DFT results

transition-state theory on r2SCAN+rVV10 predicts that the reaction O-[C3H9Si]* + Ru(dmpd)2 → O-Ru(dmpd)* + [C3H9Si]dmpd (Ru(dmpd)2 = bis(2,4-dimethylpentadienyl)ruthenium) at a full inhibitor layer of (dimethylamino)trimethylsilane (bound by SiMe3(NMe2) + H* → SiC3H9* + C2H7N; 2.8 per nm²), less one molecule per cell, on amorphous SiO2 with 4.1 OH per nm² (1.45 nm² cell, gas at 10 Pa) (remark: not checked against measurements; from a constrained structure, not a true saddle; one patch of a glass that a learned potential made; the final products' energy is unknown; the slab has a lower form; with estimated vibrations) has a log10 of the net rate per site in s⁻¹, ignoring competing reactions (150 °C) of -27.3, a log10 of the net rate per site in s⁻¹, ignoring competing reactions (250 °C) of -22.3 and a log10 of the net rate per site in s⁻¹, ignoring competing reactions (350 °C) of -18.9.